First-principles data

DD-r2SCAN predicts that a F$_{\mathrm{i}}$ center in fluorite calcium fluoride (M$_{tot}$ = 0 μ_B at q = +1, M$_{tot}$ = 1 μ_B at q = 0) (remark: the spin is unsure; may be a broken-symmetry spin state; from an extrapolated curve; such values missed their lab check) has an E$_{rel}$ (q = +1, from the q = 0 geometry) of 2.71 eV.
ωB97X-D3(BJ) predicts that the gas-phase RuCl4 + CH3 → RuCl3 + CH3Cl abstraction transition state (quartet path) has a r(Ru–Cl) for the bond being broken of 2.29 angstrom, a breaking-bond Ru-Cl MBO of 0.81, a C···Cl separation in the nascent bond of 2.30 angstrom and a C–Cl Mayer bond order (forming bond) of 0.42.
rev-vdW-DF2 predicts that an ordered monolayer of the phosphonic acid C11H25O4P (R-PO(OH)2 → RPO3H* + H*, R = 11-hydroxyundecyl, H* on a surface anion) on clean rutile TiO$_2$(110) (2-molecule cell, 5.23 molecules/nm²) (remark: not checked against measurements; sensitive to the slab's thickness; not every molecule is bonded to the surface; protons moved, so the layer isn't quite the equation's product) has an average reaction energy per adsorbate (uncoated surface and gas as reference, negative = favourable) of -2.85 eV and a reaction energy per unit area relative to the uncoated surface and gas-phase molecules (negative = favorable) of -14.9 eV/nm².
HSE06 on r2SCAN geometries predicts that an O atom (bonded to 1 In and 3 Zn; 3.68 Å from the defect) at interstitial H (charge -1; as a hydroxyl; nearest metals Zn at 2.2 Å, Zn at 2.4 Å, Zn at 2.5 Å, In at 2.7 Å and In at 2.7 Å) in In-Zn-O in the amorphous phase (In:Zn at. ratio 1:2) (remark: such values missed their lab check; a learned potential made the glass; metals trap two of the electrons, and in HSE06 such forms are almost never as stable as charge +1; includes a lasting rearrangement of the glass) has an electric quadrupole coupling constant C_Q of the O-17 nucleus of -3.67 MHz.
rev-vdW-DF2 predicts that the reaction SiH2I* → SiHI* + H* on Si/Ti-terminated Ti5Si3(0001) (remark: this method missed its lab check; the program warned about an electronic state) has a barrier height from the adsorbed reactant to the transition state of 0.38 eV.
r2SCAN meta-GGA gives orthorhombic ZrSi$_2$ (zirconium disilicide) (Cmcm) (C49, cell axes c < a < b, [001] tensile loading with transverse stresses relaxed to zero) a lowest phonon frequency at 5% tensile strain (small-supercell wavevectors, translational modes excluded, negative if imaginary) of 3.56 THz and a lowest phonon frequency at 7.5% tensile strain (small-supercell wavevectors, translational modes excluded, negative if imaginary) of 2.20 THz.
DFT-LDA gives perovskite SrTiO$_3$ with 1 Ti replaced by Y and 1 O by F in a supercell of 4 formula units (most favorable arrangement found, cell and ions relaxed, space group P1, referred to pseudo-cubic axes a ≤ b ≤ c) (remark: the same calculation in r2SCAN+rVV10 missed its lab check; the cell is polar, so this may be a frozen ferroelectric's response; omits the quantum motion that keeps real SrTiO3 non-polar) a soft-mode fraction of the ionic dielectric constant along b of 0.14 and a soft-mode fraction of the ionic dielectric tensor component ε$_{ion}$,cc of 0.10.
PBEsol on rescaled r2SCAN geometries gives the V_Si–Cl complex in hexagonal TaSi$_2$ (tantalum disilicide) (P6$_2$22) (remark: not checked against measurements) a common logarithm of the vacancy content per matrix atom that puts half of the Cl in Cl–vacancy complexes at 100 °C of -79.3, a common logarithm of the vacancy content per matrix atom that puts half of the Cl in Cl–vacancy complexes at 400 °C of -43.9 and a common logarithm of the vacancy content per matrix atom that puts half of the Cl in Cl–vacancy complexes at 800 °C of -27.6.
rev-vdW-DF2 predicts that the dissociation of adsorbed CH$_3$CH$_2$I into CH$_3$CHI* and H* on Ir(111) bearing 1.9 hexafluoroacetylacetonate per nm² (1.61 nm² cell, hfac: hexafluoroacetylacetonate) has a C-H bond length in the transition state (breaking bond) of 1.33 angstrom, a ν$_{imag}$ of the transition state (magnitude, slab frozen) of 375 cm^-1, a transition-state net Bader charge of the adsorbate of 0.42 e and a zero-point energy contribution to the forward activation barrier of -0.11 eV.
LAK on r2SCAN geometries gives an O atom (bonded to 2 Ga and 2 Zn; 3.72 Å from the defect) at interstitial H (charge +1; as a hydroxyl; nearest metals Ga at 2.4 Å, Ga at 2.4 Å, Ga at 2.4 Å, Ga at 2.5 Å and Ga at 2.9 Å) in Ga-Zn-O in the amorphous phase (Ga:Zn at. ratio 5:1) (remark: such values missed their lab check; a learned potential made the glass) an electric quadrupole coupling constant C_Q of the O-17 nucleus of -2.80 MHz.
HSE06-D3(BJ)//r2SCAN+rVV10 with a ωB97M-V cluster correction predicts that the etch step (*Si)SiCl3 + Br(g) → *Si• + SiBrCl3(g) (Br• breaking the last Si-Si back bond; once the site has reacted with 2 Cl2) on (2×1) Si(100) with Cl on every dimer atom, one each (1.18 nm^2 surface supercell) (remark: r2SCAN+rVV10 missed its lab check on barriers; a lower path may exist; includes the strain of a crowded layer; semilocal DFT tends to lower or remove radicals' barriers; without the halogen atom's spin-orbit coupling) has a relative energy of the transition state, with the separated reactants as zero of 0.59 eV.
r2SCAN+rVV10 predicts that nickel at the coincidence interface joining Rh(111) to a graphene bilayer (solute on the most open Rh site, 0.81 nm² per solute atom, 13:16 surface-cell match, 13.9° rotation, graphene strain -1.6% and -1.6%) (remark: not checked against measurements; an idealized interface, with no sites tried inside the graphene) has a solute binding energy relative to a substitutional site in bulk Rh, negative if bound of -0.17 eV.